Computed values

MACE-MPA-0 (machine-learned potential) gives trigonal BaSrHg2P2 [P-3m1, no. 164] a bulk elastic modulus of 39 GPa.
AM05 gives orthorhombic HfZrLiCuSn4 [Pmm2, no. 25] a calculated VBM–CBM gap of 0.0 eV.
r²SCAN predicts that YZnGa [Imm2] has a DOS near EF (about ±0.2 eV) of 0.534 states/eV per atom.
PET-OMat-S+D3(BJ) (machine-learned potential) predicts that trigonal In7GaN5As3 [P3m1, no. 156] has a formation energy of 0.0 eV/atom.
PET-OMat-S (machine-learned potential) gives orthorhombic Mn3Co5 [Pmm2, no. 25] (+4.5% biaxial strain in the (001) plane) a strain-induced change in total energy of 31.30 meV per atom and a ⟨σ∥⟩ (tension positive) of 11.74 GPa.
r²SCAN gives rhombohedral Lu6MoO12 [R-3, no. 148] (-1% uniaxial strain along [0001]) a calculated VBM–CBM gap of 2.2 eV.
PET-OMAD-S (machine-learned potential) gives cubic AuIn2 [Fm-3m, no. 225] a polycrystalline longitudinal sound velocity of 2.946 km/s, an aggregate shear-wave velocity VS of 1.226 km/s and a Debye temperature ΘD from the average sound velocity of 144.6 K. As measured, it has a Debye temperature of 187 K (CaF2 type, calorimetric, extrapolated to 0 K).
BLYP gives Na3VSSe3 [R3m] a calculated smallest direct gap of 1.769 eV.
GAM gives cubic NbCo4Pt [F-43m, no. 216] (+3% biaxial strain in the (001) plane, other dimensions held) a calculated VBM–CBM gap of 0.0 eV.
MACE-MPA-0 (machine-learned potential) predicts that hexagonal CaMg6La [P-6m2, no. 187] has a formation energy of -0.1 eV/atom.
GGA-PBEsol gives triclinic HgIn2PbI3Cl [P1, no. 1] (P1 order with 40% unlike pairs) an orientationally averaged effective hole mass (harmonic average) of 0.479 mₑ and a total energy minus that of the Cm configuration in which 42% of pairs are unlike of 9.292 meV per atom.
GGA-PBEsol predicts that cubic K2MgPbI6 [Fm-3m, no. 225] (remark: doubtful) has an orientationally averaged effective hole mass (harmonic average) of 0.838 mₑ.
MACE-MPA-0 (machine-learned potential) gives tetragonal SrCa4Mg [P4/mmm, no. 123] a formation energy of 0.0 eV/atom.
GGA-PBEsol gives rhombohedral CsS3F [R3m, no. 160] an electron effective mass m* of 4.10 mₑ.
r²SCAN gives WCrSi4C6 [P3m1] a net magnetization of 0.2 μB per atom.
LDA gives tetragonal Sr2CuNiO3Se [P4/nmm, no. 129] (remark: doubtful: it includes the strain energy of another functional's geometry) a formation energy of -1.8 eV/atom.
SCAN+rVV10 gives trigonal NbSn2S2Se4 [P3m1, no. 156] (+1.2% biaxial strain in the (0001) plane) a DOS near EF (about ±0.2 eV) of 0.590 states/eV per atom, a strain-induced change in total energy of 3.448 meV per atom and a ⟨σ∥⟩ (tension positive) of 1.403 GPa.
rev-vdW-DF2 gives Ti4GeSSe9 [Cm] a formation energy of -1.0 eV/atom.
r²SCAN gives monoclinic AlTeS [P21/c, no. 14] a d_min(S–first shell) of 2.413 Å and a longest S–neighbour distance in the first coordination sphere of 2.424 Å.
rev-vdW-DF2 predicts that Nb2CSe2 [R-3m] (-1% biaxial strain in the (0001) plane) has a strain-induced change in total energy of 3.158 meV per atom and a ⟨σ∥⟩ (tension positive) of -2.856 GPa.
r²SCAN gives hexagonal CrGa2 [P6/mmm, no. 191] a lowest q = 0 optical phonon frequency ν_opt (minus sign if imaginary) of 36.02 cm⁻¹.
BLYP predicts that orthorhombic Cd5SnSe4Te2 [Pmm2, no. 25] (remark: doubtful: it includes the strain energy of another functional's geometry) has a formation energy of -0.2 eV/atom.
r²SCAN gives rhombohedral Mo2Co3Ag2 [R3m, no. 160] a calculated density of 9.720 g/cm3, a mean nearest-neighbour distance of 2.664 Å, an a of 2.692 Å, a cell parameter along the c axis of 47.71 Å and an average of the 12 shortest interatomic distances from the Mo site of 2.717 Å.
r²SCAN predicts that BaCdCu2P2 [P-3m1] has a DOS near EF (about ±0.2 eV) of 0.117 states/eV per atom.
LDA predicts that monoclinic NiAgCu2 [P2/m, no. 10] has an aggregate shear-wave velocity VS of 2.388 km/s and a Debye temperature ΘD from the average sound velocity of 349.6 K.
HSE06 predicts that rhombohedral ScPd2Ga4 [R-3m, no. 166] (+2% uniaxial strain along [11-20], other dimensions held) has a DOS near EF (about ±0.2 eV) of 0.275 states/eV per atom, a strain-induced change in total energy of 3.399 meV per atom and a uniaxial tensile stress (negative in compression) of 3.215 GPa.
HSE06 predicts that tetragonal Au4Cu3Hg [I4/mmm, no. 139] (remark: doubtful) has a DOS near EF (about ±0.2 eV) of 0.237 states/eV per atom.
HISS gives Fe5Al3 [Cmmm] (-1.5% uniaxial strain along [001]) a calculated VBM–CBM gap of 0.0 eV.
TM gives monoclinic Hf2TiTe6 [C2/m, no. 12] a DOS near EF (about ±0.2 eV) of 0.330 states/eV per atom.
r2SCAN+D3(BJ) gives C5H10N2Te2 [C2/c] an orientationally averaged effective hole mass (harmonic average) of 1.117 mₑ.
SevenNet-0 (machine-learned potential) gives tetragonal LaMnPdSb2 [P4/nmm, no. 129] a volume per atom of 24 Å³ per atom.
GGA-PBEsol predicts that tetragonal PdCoFe4 [P4/mmm, no. 123] has a volume per atom of 12 Å³ per atom.